SiC (F-43m), interstitial F at the C core of the 30° Shockley partial, Burgers vector 1/6⟨112⟩, line along ⟨110⟩, glide plane (111), core structure: glide set, with its core atoms paired along the line, one defect per 12.3 Å of line; DFT (r2SCAN) (remark: not checked against measurements); transition level above the bulk valence band (0/-1, at the core) 0.56 eV; transition level above the bulk valence band (+1/-1, in the bulk) 0.71 eV